DFT results

formula & system & functional & remark & C_Q(¹¹⁵In) [MHz] \\
\hline
a-InGaZnO$_4$ (cooling rate 270 K/ps) & In atom (bonded to 5 O; 2.57 Å from the defect) at an O vacancy holding two H (charge +2; as one H on metal and a hydroxyl; the missing O was bonded to 3 Zn; nearest metals Zn at 1.8 Å, Zn at 2.2 Å, Zn at 2.5 Å, Zn at 3.2 Å and In at 3.7 Å) & HSE06 on r²SCAN geometries & such values missed their lab check, which had only other elements; a learned potential made the glass & -205 \\